DFT results

compound & symmetry & case & theory & remark & result \\
\hline
Ta$_2$RuCu & Cmmm & - & HSE06 & - & D(E) averaged from about 0.2 eV below to about 0.2 eV above E$_F$ 0.473 states/eV per atom; Fermi velocity averaged over the Fermi surface 6.089 10⁵ m/s \\
BaAgSn3 & I4mm & on the lattice of BaCuSn3 & PBEsol & - & D(E) averaged from about 0.2 eV below to about 0.2 eV above E$_F$ 0.235 states/eV per atom \\
3R-TaS$_2$ & R3m & -2% (0001) biaxial strain & HSE06+D3(BJ) & - & D(E) averaged from about 0.2 eV below to about 0.2 eV above E$_F$ 0.564 states/eV per atom; Fermi velocity averaged over the Fermi surface 3.607 10⁵ m/s; strain energy 14.51 meV atom⁻¹; average in-plane stress (σ$_{xx}$ + σ$_{yy}$)/2 (tensile > 0) -6.585 GPa \\
HfTiCu & I4mm & uniaxial strain ε = +3% along [100] & WC & - & D(E) averaged from about 0.2 eV below to about 0.2 eV above E$_F$ 0.634 states/eV per atom; Fermi velocity averaged over the Fermi surface 3.264 10⁵ m/s; strain energy 6.183 meV atom⁻¹; σ (uniaxial, tension positive) 4.074 GPa \\
Zr2CdN & Cmcm & - & AM05 & - & D(E) averaged from about 0.2 eV below to about 0.2 eV above E$_F$ 0.532 states/eV per atom \\
ZrV$_2$C$_2$ & R$\bar{3}$m & - & OFR2 & - & D(E) averaged from about 0.2 eV below to about 0.2 eV above E$_F$ 0.407 states/eV per atom \\
Pd2InGa & P4/mmm & - & WC+SOC & - & D(E) averaged from about 0.2 eV below to about 0.2 eV above E$_F$ 0.391 states/eV per atom; Fermi velocity averaged over the Fermi surface 7.361 10⁵ m/s \\
Si3C & P-3m1 & +1% uniaxial strain along [11-20] & HSE12s & - & D(E) averaged from about 0.2 eV below to about 0.2 eV above E$_F$ 0.122 states/eV per atom; strain energy 0.742 meV atom⁻¹; σ (uniaxial, tension positive) 1.731 GPa \\
TiMoGe & Pmm2 & - & rSCAN & - & D(E) averaged from about 0.2 eV below to about 0.2 eV above E$_F$ 0.480 states/eV per atom \\
HfTiAg$_4$Al$_2$ & P$\bar{6}$m2 & - & HSE06 & - & D(E) averaged from about 0.2 eV below to about 0.2 eV above E$_F$ 0.358 states/eV per atom \\
ScGa$_3$ & Fm$\bar{3}$m & - & PBEsol & - & D(E) averaged from about 0.2 eV below to about 0.2 eV above E$_F$ 0.679 states/eV per atom; Fermi velocity averaged over the Fermi surface 6.637 10⁵ m/s \\
TaZnAl2 & I-4m2 & - & mBEEF & - & D(E) averaged from about 0.2 eV below to about 0.2 eV above E$_F$ 0.343 states/eV per atom; Fermi velocity averaged over the Fermi surface 5.481 10⁵ m/s \\
A15 Nb$_3$Au & - & +3% equibiaxial strain in (111), other strain components zero & r2SCAN+SOC & - & D(E) averaged from about 0.2 eV below to about 0.2 eV above E$_F$ 1.463 states/eV per atom; strain energy 38.53 meV atom⁻¹; average in-plane stress (σ$_{xx}$ + σ$_{yy}$)/2 (tensile > 0) 10.81 GPa \\
Ta$_3$WAs$_4$ & C2 & - & r²SCAN & - & D(E) averaged from about 0.2 eV below to about 0.2 eV above E$_F$ 0.413 states/eV per atom \\
PtAg & P6$_3$/mmc & - & r²SCAN & - & D(E) averaged from about 0.2 eV below to about 0.2 eV above E$_F$ 0.386 states/eV per atom; Fermi velocity averaged over the Fermi surface 8.945 10⁵ m/s; free-carrier plasma energy averaged over all directions 7.073 eV; in-plane Drude plasma frequency 7.789 eV; c-axis Drude plasma frequency 5.362 eV; ρ$_{0λ}$ averaged over transport directions 8.874 10⁻¹⁶ Ω m² \\
KAgSbCl$_6$ & C2 & at the lattice parameters of KAgBiCl$_6$ & WC & doubtful: the average over energy may be far from the value at the Fermi level itself, and can even change the other way & D(E) averaged from about 0.2 eV below to about 0.2 eV above E$_F$ 0.616 states/eV per atom \\
ZrTe2 & R-3m & - & rVV10 & - & D(E) averaged from about 0.2 eV below to about 0.2 eV above E$_F$ 0.305 states/eV per atom; Fermi velocity averaged over the Fermi surface 4.515 10⁵ m/s \\
La$_3$FeBi & R3m & +2% (0001) biaxial strain & PBEsol & - & D(E) averaged from about 0.2 eV below to about 0.2 eV above E$_F$ 0.879 states/eV per atom; strain energy 7.824 meV atom⁻¹; average in-plane stress (σ$_{xx}$ + σ$_{yy}$)/2 (tensile > 0) 2.139 GPa \\
Mo$_2$CuRh & I4/mmm & - & optPBE-vdW & - & D(E) averaged from about 0.2 eV below to about 0.2 eV above E$_F$ 1.178 states/eV per atom; Fermi velocity averaged over the Fermi surface 3.216 10⁵ m/s \\
Mg$_2$NbPd$_3$ & P4/mmm & +1% (100) biaxial strain & vdW-DF & - & D(E) averaged from about 0.2 eV below to about 0.2 eV above E$_F$ 0.447 states/eV per atom; strain energy 2.153 meV atom⁻¹; average in-plane stress (σ$_{xx}$ + σ$_{yy}$)/2 (tensile > 0) 1.935 GPa \\
CoNiAgIr & Pmm2 & at the lattice parameters of CoNiAgCu & MS-B86bl & - & D(E) averaged from about 0.2 eV below to about 0.2 eV above E$_F$ 1.015 states/eV per atom; Fermi velocity averaged over the Fermi surface 3.137 10⁵ m/s; spin polarization near E$_F$ -41.03 %; highest spin magnetic moment among all atomic sites 1.934 Bohr magnetons \\
Sn2GeC5 & P3m1 & - & r2SCAN-L & - & D(E) averaged from about 0.2 eV below to about 0.2 eV above E$_F$ 0.052 states/eV per atom \\
Ni$_6$CoSb & P$\bar{6}$m2 & - & PBEsol & - & D(E) averaged from about 0.2 eV below to about 0.2 eV above E$_F$ 1.170 states/eV per atom; spin polarization near E$_F$ -59.67 %; Voigt–Reuss–Hill shear modulus 78.24 GPa; VRH Young's modulus 208.7 GPa; c$_{11}$ 331.8 GPa; c$_{12}$ 162.2 GPa \\
SbRh$_3$ & Pm$\bar{3}$m & -1.2% (001) biaxial strain & SCAN & - & D(E) averaged from about 0.2 eV below to about 0.2 eV above E$_F$ 0.434 states/eV per atom; Fermi velocity averaged over the Fermi surface 3.829 10⁵ m/s; strain energy 7.302 meV atom⁻¹; average in-plane stress (σ$_{xx}$ + σ$_{yy}$)/2 (tensile > 0) -4.625 GPa \\
YAuInAl4 & P4/mmm & - & PBEsol & - & D(E) averaged from about 0.2 eV below to about 0.2 eV above E$_F$ 0.329 states/eV per atom; Voigt–Reuss–Hill shear modulus 33.50 GPa; VRH Young's modulus 88.60 GPa; c$_{11}$ 155.3 GPa; c$_{12}$ 38.09 GPa; c$_{13}$ 54.84 GPa \\
NaCl-type InP & - & uniaxial strain ε = -0.75% along [111] & M06-SX & - & D(E) averaged from about 0.2 eV below to about 0.2 eV above E$_F$ 0.376 states/eV per atom; Fermi velocity averaged over the Fermi surface 8.564 10⁵ m/s; strain energy 0.543 meV atom⁻¹; σ (uniaxial, tension positive) -0.771 GPa \\
V$_2$B$_3$ & Cmcm & +1% (001) biaxial strain & HSE06 & - & D(E) averaged from about 0.2 eV below to about 0.2 eV above E$_F$ 0.299 states/eV per atom; strain energy 3.660 meV atom⁻¹; average in-plane stress (σ$_{xx}$ + σ$_{yy}$)/2 (tensile > 0) 7.101 GPa \\
Sc$_4$SbTe$_4$ & C2/m & uniaxial strain ε = -1% along [001] & r²SCAN & - & D(E) averaged from about 0.2 eV below to about 0.2 eV above E$_F$ 0.346 states/eV per atom; strain energy 0.555 meV atom⁻¹; σ (uniaxial, tension positive) -0.657 GPa \\
TiRh5 & Cmmm & at 5 GPa & r²SCAN & - & D(E) averaged from about 0.2 eV below to about 0.2 eV above E$_F$ 0.998 states/eV per atom \\
Al$_2$Rh & Pmmm & - & BEEF-vdW & - & D(E) averaged from about 0.2 eV below to about 0.2 eV above E$_F$ 0.311 states/eV per atom \\
CaAg$_2$ & Imma & -1.5% (010) biaxial strain & PBEsol & - & D(E) averaged from about 0.2 eV below to about 0.2 eV above E$_F$ 0.381 states/eV per atom; strain energy 4.075 meV atom⁻¹; average in-plane stress (σ$_{xx}$ + σ$_{yy}$)/2 (tensile > 0) -2.084 GPa \\
Ba$_2$SrCaAu & P4/mmm & - & LDA (VWN) & - & D(E) averaged from about 0.2 eV below to about 0.2 eV above E$_F$ 0.845 states/eV per atom \\